DFT results

NZP-type CsHf₂(PO₄)₃
functional: r2SCAN
calculated band gap: 5.89 eV

RbMgBO₃ in P2₁3
functional: HSE06
calculated band gap: 6.19 eV

KGdThTe6 in Amm2
functional: HSE06
calculated band gap: 0.39 eV

RbCuWS₄ in P2₁/m
functional: HSE06
calculated band gap: 2.25 eV

Cu₄AgAu₅ in P4/mmm
functional: HSE06
calculated band gap: 0.00 eV

CsK₂Ag₃Sb₂ in R3̄m
functional: HSE06
calculated band gap: 1.58 eV

Rb₃Cd₂Cl₄F₃ in Imm2
functional: HSE06
calculated band gap: 4.81 eV

Ba₃Au₂Zn₂Sb₄ in P3̄m1
functional: HSE06
calculated band gap: 0.00 eV

Na₃Ni₂ScO₆ in C2/m
functional: HSE06
calculated band gap: 2.28 eV

Mn3Fe2Sn(PO4)6 in P1
functional: HSE06
calculated band gap: 1.21 eV

AuAmBr₆ in C2/m
functional: HSE06
calculated band gap: 1.21 eV

La3Ga5NbO14 in C2
functional: HSE06
calculated band gap: 1.89 eV

C₄H₆N₇NaO₂ in P2₁/c
functional: HSE06
calculated band gap: 5.03 eV

Mg₅PdAu₆ in Immm
functional: r2SCAN
calculated band gap: 0.00 eV

K₃Na₂TeO₆ in C2/m
functional: HSE06
calculated band gap: 0.68 eV

BaPdIn2Ge in I4mm
functional: r2SCAN
calculated band gap: 0.00 eV

K₂HgF₅ in C2/c
functional: r2SCAN
calculated band gap: 0.41 eV

Na₂CoAuO₄ in Amm2
functional: HSE06
calculated band gap: 3.53 eV

CsKTeO₃ in P3̄m1
functional: HSE06
calculated band gap: 4.68 eV

Na₂Ca₃NpO₆ in C2/m
functional: HSE06
calculated band gap: 3.73 eV

Cr2VS4 in C2/m
functional: HSE06
calculated band gap: 1.66 eV

Ra2SrBi2 in Cmc21
functional: r²SCAN+rVV10
calculated band gap: 0.83 eV

MgRu₂Sn₂ in P4/mbm
functional: r2SCAN
calculated band gap: 0.00 eV

Ca₃PdAs₂ in Pnma
functional: HSE06
calculated band gap: 0.68 eV